[harmonic transition-state theory on RPBE//rev-vdW-DF2] the reaction H2O* → OH* + H* on Ru(10-15) precovered with 1.2 chd per nm², 1.69 nm² cell, chd: 1,3-cyclohexadiene (remark: any barrier to entering the layer is left out): common logarithm of the reaction probability per surface collision from the gas phase at 300 °C, layer blocking not included = -6.3